[HSE06-D3(BJ)//r2SCAN+rVV10] β-Si3N4(0001) functionalized with 6.0 NH2 and 6.0 NH per square nanometer, reaction N-H* + PO(OMe)3 → N-PO(OMe)2* + MeOH (first ligand exchange), 1.50 nm² surface cell (remark: r2SCAN+rVV10 missed its lab check on barriers): reaction barrier with respect to the adsorbed initial state = 1.74 eV, transition-state energy relative to the separated reactants = 1.04 eV, reverse activation barrier E_a,r with respect to the adsorbed products = 1.83 eV, overall energy barrier including desorption (largest rise from any state to a subsequent one) = 1.74 eV
[DFT-r2SCAN] reduced-density amorphous InGaZnO4 (ρ = 5.24 g cm⁻³), In atom (bonded to 6 O; 2.83 Å from the defect) at interstitial H (charge +1; as a hydroxyl; nearest metals Ga at 2.4 Å, Ga at 2.6 Å, In at 2.8 Å, In at 3.1 Å and Zn at 3.3 Å) (remark: such values missed their lab check, which had only other elements; a learned potential made the glass; includes a lasting rearrangement of the glass): QCC C_Q for In-115 = 268 MHz, asymmetry parameter of the nuclear quadrupole interaction = 0.70
[DFT-r2SCAN] hexagonal AlTa2C (space group P63/mmc, hexagonal), Ag dopant on a C site (Ag_{C}) (remark: not checked against measurements): solution energy of Ag relative to bulk Ag and diamond = 8.92 eV
[DD-PBE0 on HSE06 geometries] baddeleyite-type HfO2, N–Nb complex (N_{i}–Nb_{Hf}), defect charge -1, electron spin 1/2, point symmetry ~C1 (remark: this charge is never the stable one): N↑ − N↓ summed over all Hf atoms = 0.03 electrons, N↑ − N↓ summed over all N atoms = 0.02 electrons, N↑ − N↓ summed over all Nb atoms = 0.79 electrons, N↑ − N↓ summed over all O atoms = 0.15 electrons
[r2SCAN+rVV10] bare Ru(0001), band of the C-H stretch of CH3 bonded to N (the 2nd highest in wavenumber of 3 such; one mode per cell) at the reacting site after the step SiMe3* → SiMe2* + Me* (earlier: SiMe3(NMe2) dissociates at its bond to NMe2), 1.0 nm² cell (remark: such values missed their lab check in r2SCAN+rVV10; the product may have lower forms): harmonic frequency = 2859 1/cm, anharmonic wavenumber estimated from a Morse potential = 2722 1/cm, harmonic frequency of the deuterated isotopologue (D replacing H) = 2068 1/cm
[a mean-field microkinetic model on RPBE//rev-vdW-DF2 (worse than guessing on published processes)] thermal atomic layer deposition of rhodium from [Rh(C2H4)2(acac)] and NH3 on the Rh(100) surface, doses: 10 Pa for 2 s then 100 Pa for 10 s, with 5 s purges, acac: acetylacetonate (remark: this model missed its lab check; the model has no sink for the precursor's carbon, so any that stays limits growth; saturation is unsure, as dense layers rebuild the surface; no growth of Rh; that may be false, as this functional puts deposition too far uphill): net GPC (Rh, 100 °C) = 0.00 atoms/nm², net GPC (Rh, 200 °C) = 0.00 atoms/nm², net GPC (Rh, 300 °C) = 0.00 atoms/nm², net GPC (Rh, 400 °C) = 0.00 atoms/nm²
[r2SCAN+rVV10] hydroxylated α-Al2O3(0001) surface bearing 15.3 bridging OH per nm², reaction O-H* + Al2Me6 → O-Al2Me5* + CH4 (first ligand exchange), 1.37 nm² surface cell: outward dipole of the supercell after the reaction and removal of any gaseous by-product, minus that of the pre-reaction surface = -0.74 e Å
[DFT-r2SCAN] hexagonal AlV2C (space group P63/mmc, hexagonal), Bi dopant on a C site (Bi_{C}): Bi magnetic moment = 0 Bohr magnetons, Ω_rel = 31.2 Å^3, shortest Bi-V interatomic distance = 2.40 Å, shortest Bi-C interatomic distance = 3.03 Å, shortest Bi-Al interatomic distance = 3.11 Å
[ωB97M-V//ωB97X-D3(BJ)] gaseous W(PF3)4, name: tetrakis(trifluorophosphine)tungsten (remark: not checked against measurements): IE_v = 8.67 eV, first adiabatic ionization energy = 8.07 eV, EA (vertical) = 2.19 eV, adiabatic electron affinity = 2.55 eV, anion VDE = 2.87 eV
[DFT-r2SCAN] Sn at the Σ5 (310)[001] symmetric tilt grain boundary in bcc W, substituting for W, 6.3 solute atoms per nm² (remark: the solute changed the boundary's structure): nearest-neighbor Sn-W distance (shortest) = 2.67 Å, shortest tin-tin distance = 3.17 Å, Bader charge q_B of the Sn impurity = -0.06 e, additional expansion perpendicular to the boundary plane vs. the clean boundary = 0.27 Å
[PBE0-D3(BJ)/SMD//B3LYP-D4] neutral aqueous hydrolysis of Al(OH)2(H2O)–PH2 (a cluster mimicking AlP) at the Al–P bond, hydrolyzed in pure water, 3 more waters included explicitly (remark: this method missed its lab check; the metal has fewer neighbors than in many solids, so may react far more easily than its film; the metal may hold too few waters; ωB97M-V's barriers on metals are below measured ones): largest free energy barrier at 25 °C measured from the reactants or any preceding minimum = 53.1 kJ mol⁻¹, decadic logarithm of the Eyring–Polanyi rate per bond in s⁻¹ at 25 °C in neat water = 3.5
[LAK ΔSCF on r2SCAN geometries] a-InGaZnO (In:Ga:Zn = 1:3:6), Ga atom (neighbours O at 1.85, 1.93, 2.02 and 2.14 Å; H at 1.60 Å; nearest metal Zn at 2.77 Å; 1.6 Å from the defect) at an O vacancy with one H 3.7 Å away (charge -1; as H on metal; the missing O was bonded to 1 Ga and 3 Zn; the metals nearest to the vacant site are Ga at 1.3 Å, Ga at 1.7 Å, Zn at 2.3 Å, Zn at 3.3 Å and Zn at 3.4 Å) (remark: not checked against measurements; a learned potential made the glass; metals trap two of the electrons, and in HSE06 such forms are almost never as stable as charge +1; without the cell's charged background, about 0.2 eV higher per unit of positive charge): ΔBE(Ga 2p) relative to the Ga mean in the defect-free film = 0.12 eV
[rev-vdW-DF2 + harmonic transition-state theory] outward hopping of B at the Al termination of NiAl(100), 1.5 B atoms/nm², from the lowest-energy site at a depth of 2.15–4.3 Å to the lowest-energy site within 2.15 Å below the surface (remark: not checked against measurements; run without spin, though it may be magnetic; a lower route may have been missed): log₁₀[k(200 °C)/s⁻¹] = 10.5, log₁₀[k(300 °C)/s⁻¹] = 11.0, log₁₀[k(400 °C)/s⁻¹] = 11.3
[HSE06 on r2SCAN geometries] amorphous gallium-zinc oxide (1:2 Ga:Zn), O atom (bonded to 1 Ga and 3 Zn at 1.87 to 2.05 Å), non-defective cell, melt-quench realization 5 (remark: such values missed their lab check; a learned potential made the glass): ¹⁷O quadrupolar coupling constant C_Q = -3.30 MHz
[r2SCAN+rVV10] stibnite (Sb2S3), Y dopant on a Sb site (Y_{Sb}), Wyckoff 4c, CN = 5 (S), d_avg = 2.70 Å: Bader charge of the Y atom in charge state +2 = 2.02 e, Bader charge of the Y atom in charge state 0 = 2.03 e, Bader charge of the Y atom in charge state -2 = 2.00 e
[DFT-r2SCAN] a-InGaZnO (In:Ga:Zn = 5:1:3), Zn atom (bonded to 4 O; 2.37 Å from the defect) at interstitial H (charge -1; as a hydroxyl; nearest metals Zn at 2.4 Å, Zn at 2.5 Å, In at 2.7 Å, In at 3.0 Å and Zn at 3.1 Å) (remark: such values missed their lab check; a learned potential made the glass; it may ionize in a larger cell; metals trap two of the electrons, and in HSE06 such forms are almost never as stable as charge +1; the sign means little, as η is near 1): QCC C_Q for Zn-67 = -20.8 MHz, asymmetry parameter of the nuclear quadrupole interaction = 0.96
[r2SCAN on HSE06 geometries] zinc-blende Si0.5Ge0.5, Ni dopant on a Si site (Ni_{Si}), an ordered alloy, charge -1, spin 1/2, about Cs symmetry, nucleus: Ge with 1 Ni at 2.29 Å and 3 Si at 2.35 to 2.43 Å, 2.29 Å from the atom with the most spin (remark: not the lowest state that a search found; not HSE06's ground state; the isotropic part lacks core polarization): ⁷³Ge Fermi contact hyperfine interaction = 10.1 MHz, uniaxial part (A∥ − A_iso)/2 of the Ge-73 hyperfine tensor = 1.95 MHz
[HSE06 ΔSCF on HSE06+D3(BJ) geometries] a-Al2O3-coated MoS2 monolayer, O atom (bonded to 2 Al at 1.73 to 1.76 Å with an angle of 116°; 3.5 Å from the defect's centre; 1.7 Å into the amorphous Al2O3 from the interface) at an O dangling bond (backed by two Al) (charge +1; 0.1 Å into the amorphous Al2O3 from the interface) in a stack (remark: atoms' shifts narrowly missed their lab check; one small model of the interface; includes a wider rearrangement of the stack; atoms move off their sites; the defect has rebonded away from its first site): change in the same atom's O 1s binding energy on introducing the defect = -0.13 eV
[DFT-r2SCAN] a-InGaZnO (In:Ga:Zn = 3:2:1), O atom (bonded to 2 In and 2 Ga at 1.91 to 2.28 Å), non-defective cell, melt-quench realization 3 (remark: such values missed their lab check; a learned potential made the glass; the sign means little, as η is near 1): ¹⁷O quadrupolar coupling constant C_Q = 2.50 MHz, asymmetry parameter of the nuclear quadrupole interaction = 0.92
[r2SCAN+rVV10] wurtzite ZnO with Ca on 8.33% of the cation sites, (0001) film at +3% biaxial strain, one quasi-random Zn44Ca4O48 cell, uniform polarization reversal through the layered hexagonal structure: mean anion travel with respect to the cation sublattice = 0.967 Å, effective anion charge averaged over the switching path = -2.10 e
[harmonic transition-state theory on r2SCAN+rVV10//rev-vdW-DF2] reaction MoH2Cp2* → MoHCp2* + H* on Mo(321) precovered with 10.8 H per nm², 1.67 nm² surface supercell (remark: the same calculation in rev-vdW-DF2 missed its lab check on clean surfaces' barriers; an adsorbate's ring lies on the surface, and has nearly left its metal; may be too fast, as any rise to the separated fragments isn't counted): log10 of the forward rate constant in s⁻¹ at 200 °C = 12.5, log10 of the forward rate constant in s⁻¹ at 300 °C = 12.5, log10 of the forward rate constant in s⁻¹ at 400 °C = 12.5
[DD-PBE0 on HSE06 geometries] w-AlN, H–Zr complex (H_{i}–Zr_{Al}), charge -1, spin 1/2, about Cs symmetry, nucleus: Al with 4 N at 1.83 to 1.91 Å, 5.31 Å from the atom with the most spin: ∫(ρ↑ − ρ↓) dV over the atom's Voronoi cell = 0.005 electrons
[PBEsol ΔSCF on r2SCAN+rVV10 geometries] bare 4H-SiC(11-20), C atom (bonded to 3 H and C) of intact adsorbed EtSH, coverage 0.93 per nm² (remark: not checked against measurements; at best metastable, as a reacted form is lower): C 1s core-level shift vs. C bonded to 3 H and C in gaseous EtSH = -0.31 eV
[harmonic transition-state theory on optB88-vdW//rev-vdW-DF2] Ru(PF3)2* → Ru(PF3)* + PF3* on Si-precovered (14.4 nm⁻²) Ru/Si-terminated CsCl-type RuSi(110), 0.97 nm² surface supercell (remark: the same calculation in rev-vdW-DF2 missed its lab check on clean surfaces' barriers; the surface itself rearranges; the layer rearranges into a higher form than its reference, and a lower one may exist; the barrier may be too high, as the path starts above the reactants' lowest state): log10 of the forward rate constant in s⁻¹ at 200 °C = -5.3, log10 of the forward rate constant in s⁻¹ at 300 °C = -1.8, log10 of the forward rate constant in s⁻¹ at 400 °C = 0.6